Computed values

Compound; Symmetry; Case; Method; Remark; Result
GaInSe3; #194; -; DFT-PBE; -; bulk modulus K 54 GPa
ordered Mg0.75Zn0.25O; #12; -; DFT-PBEsol; -; "unit-cell edge length a 9.904 angstrom; unit-cell parameter b 2.991 angstrom; c-axis length 5.174 angstrom; mass density 4.452 g/cm3; ⟨d_NN⟩ 2.104 angstrom; conventional unit cell angle β 100.1 deg"
CsN2; #139; -; PET-OMAD-S (machine-learned potential); -; lowest Γ-point phonon frequency excluding acoustic modes (imaginary reported as negative) 134.8 cm⁻¹
WMo2; Fmmm; +1% uniaxial strain along [001]; PET-OMat-S (machine-learned potential); -; average volume per atom 16.0 Å³/atom
Hf2SrBaO6; #65; -; DFT-PBE; -; electron band mass 0.48 mₑ
Ni3PtTi4Si4; #6; -; MACE-MPA-0 (machine-learned potential); -; bulk modulus K 168 GPa
Al4Te2SeS; #156; biaxial ε_∥ = -0.8%, (0001) plane; PBE+D3(BJ); without LO-TO splitting; maximum zone-center phonon frequency (no LO-TO splitting) 459 cm⁻¹
ordered Ga0.5Al0.5Sb; #160; -; AM05; -; Debye temperature from elastic wave velocities 273.3 K